Computed values

Calculations on a substitutional Ti impurity at the B site (Ti_{B}) in BN (F-43m, no. 216) (charge 0, spin 1/2, about D2d symmetry, nucleus: B with 4 N at 1.52 to 1.58 Å, 2.62 Å from the atom with the most spin, mean of 8 alike) with r2SCAN on HSE06 geometries yield a CQ(¹¹B) of 0.41 MHz and a spin density integrated over the atom's Voronoi cell of 0.008 electrons.